First-principles data

At the PBEsol level, a (110)-oriented tetragonal Hf3Zr2CN4 surface in No. 107 (6.8 Å thick) (remark: doubtful) shows a DOS within ~0.2 eV of EF of 0.243 states/eV per atom.

At the SevenNet-0 (machine-learned potential) level, Ru on the Zn site in rock-salt ZnO (1 in every 27 substituted) shows an energy of substitution of 3.19 eV.

According to SG4, a neutral vacancy on the Mg sublattice in monoclinic RbMgAuTe2 in No. 12 (30-atom cell, chemical potentials of the pure elements) (remark: doubtful: it includes the strain energy of another functional's geometry) has a formation energy E_f of 2.50 eV.

According to HSE12, the (010) surface of BeZnTe2 in Pna21 (16.5 Å film) (remark: doubtful: it includes the strain energy of another functional's geometry) has a γ_surf of 0.31 J/m^2.

At the HSE12 level, the (100) surface of Ti5Cu in Cmmm (8.0 Å film) shows an electron work function of 3.73 eV.

At the r2SCAN level, a neutral vacancy on the Zn sublattice (site 1 of 3) in orthorhombic Sr4PdZn3 in No. 25 (simulation box of 32 atoms) shows a greatest distance moved by any host atom of 0.235 Å.

At the LAK level, Ag on the Pt site in cubic Hf2MoPt in No. 225 (1 in every 8 substituted) shows a DOS within ~0.4 eV of EF of 0.395 states/eV per atom.

At the r2SCAN level, Pb on the Ga site in orthorhombic La5Ru2Ga in No. 69 (1 in every 4 substituted) (remark: doubtful: the cells may differ in a second way, such as a distortion that only some of them made, so their differences needn't come from the stated change) shows a DOS within ~0.4 eV of EF of 0.807 states/eV per atom.

At the HSE06 level, a neutral vacancy on the Te sublattice (site 6 of 7) in rhombohedral ordered ZnS0.125Te0.875 in No. 160 (simulation box of 48 atoms) (remark: doubtful: the cells may differ in a second way, such as a distortion that only some of them made, so their differences needn't come from the stated change) shows a mean outward relaxation of the nearest neighbours around the defect of -0.098 Å and a greatest distance moved by any host atom of 1.276 Å.

At the PBEsol level, Ni on the Ir site in trigonal IrAg2CuAl4 in No. 156 (1 in every 4 substituted) shows an energy of substitution of 0.56 eV.

At the HSE06 level, a (010)-oriented monoclinic Hf2S3 surface in No. 12 (15.9 Å thick) shows an electron work function of 3.90 eV.

According to rev-vdW-DF2, a neutral vacancy on the O sublattice (site 3 of 4) in monoclinic ordered Mg0.75Zn0.25O in No. 12 (simulation box of 32 atoms) has a calculated largest spacing between adjacent energy levels near the Fermi level of 1.220 eV and a calculated highest occupied to lowest unoccupied eigenvalue gap of 1.220 eV.